Computed values

formula & space group & method & result \\
\hline
monoclinic PbGeO₄ & P2/c, no. 13 & HSE06 hybrid DFT & calculated band-gap energy 1.60 eV \\
V3Se4S2 & P-6m2 & r2SCAN+rVV10 & theoretical density 4.89 g/cc; energy above the convex hull of competing phases 47 meV atom⁻¹; atomisation energy per atom 4.43 eV per atom; electronic DOS g(E_F) 0.07 per eV per atom \\
hexagonal copper gallium oxide (Cu₃GaO₃) & P6₃/mmc, no. 194 & r2SCAN meta-GGA & theoretical density 6.46 g/cc; energy above the convex hull of competing phases 276 meV atom⁻¹; atomisation energy per atom 4.10 eV per atom; electronic DOS g(E_F) 0.30 per eV per atom \\
HfV(BO3)2 & R-3 & r2SCAN+U & average volume per atom 10.1 Å³/atom \\
triclinic SrH₂B₂O₅ & P1, no. 1 & a learned potential, on a structure that the potential relaxed and DFT didn't & MLIP-relaxed volume (no DFT relaxation) 8.84 Å³/atom; ΔE_f with both energy and relaxation from an ML potential instead of DFT -2.366 eV per atom; energy relative to competing phases from a machine-learning potential, on a geometry optimized with the potential but not with DFT 134 meV atom⁻¹ \\
Mo2O5 & Pnna & r2SCAN+U & ΔE_f -1.90 eV per atom \\
cubic zinc rhodium iridium sulfide (Zn₂RhIr₃S₈) & P4̄3m, no. 215 & HSE06 hybrid DFT & calculated band-gap energy 1.95 eV \\
monoclinic chromium tantalum oxide (Cr₃Ta₇O₁₉) & Pm, no. 6 & r2SCAN meta-GGA & average volume per atom 11.9 Å³/atom \\
rhombohedral Sc-Mg-Ag compound Sc₄Mg₃Ag₃ & R3̄m, no. 166 & r2SCAN meta-GGA & magnetic moment per atom 0.00 Bohr magnetons per atom \\
monoclinic Cs₄AgCu₄ZnHf₂F₂₄ & C2/m, no. 12 & r2SCAN+U & bulk elastic modulus 36 GPa \\
tetragonal Ge₂SiP₄ & I4̄2m, no. 121 & r2SCAN+rVV10 & magnetic moment per atom 0.00 Bohr magnetons per atom \\
Ge2Si3Se5 & P-4m2 & r2SCAN+rVV10 & theoretical density 4.32 g/cc; energy above the convex hull of competing phases 91 meV atom⁻¹; atomisation energy per atom 3.89 eV per atom; electronic DOS g(E_F) 0.02 per eV per atom \\